Co2 La1 Lu1 Si2 (Imma, No. 74) | rMS-RPBEl (remark: doubtful: it includes the strain energy of another functional's geometry) | mixing enthalpy with respect to P4/nmm LaCoSi and P4/nmm LuCoSi 26.32 meV/atom